HSE06 predicts that neutral In on the Ti site (next to 2 In and 10 Ti) in Ti5In in P-62m (36 atoms/cell) has an electronic DOS in a window of about ±0.4 eV centered on the Fermi energy of 0.621 states/eV per atom.
vdW-DF2 gives FeCo3Al2 in P4/mmm an electronic DOS in a window of about ±0.4 eV centered on the Fermi energy of 0.556 states/eV per atom, a near-EF spin polarization of -19.65 % and a maximum atom-resolved spin moment of 2.717 μ_B.
rSCAN gives LaYP2 in R-3m an electronic DOS in a window of about ±0.4 eV centered on the Fermi energy of 0.092 states/eV per atom.
r2SCAN gives P substituting for S (site 3 of 4) in NbWS2Se2 in Cm (1 in 8) an electronic DOS in a window of about ±0.4 eV centered on the Fermi energy of 0.406 states/eV per atom.
MS-PBEl predicts that neutral H at an interstitial site in Ti5Ru6Al in Immm (24 atoms/cell) has an electronic DOS in a window of about ±0.4 eV centered on the Fermi energy of 0.218 states/eV per atom.
BLYP predicts that Zn substituting for Cu (6-fold site) in Ni4Cu3In3 in P-3m1 (1 in 9) has an electronic DOS in a window of about ±0.4 eV centered on the Fermi energy of 0.562 states/eV per atom.
PBEsol predicts that Hf3Zr2C2N3 in I4mm has an electronic DOS in a window of about ±0.4 eV centered on the Fermi energy of 0.250 states/eV per atom.
r2SCAN gives PdAu5In2 in Pbam an electronic DOS in a window of about ±0.4 eV centered on the Fermi energy of 0.340 states/eV per atom.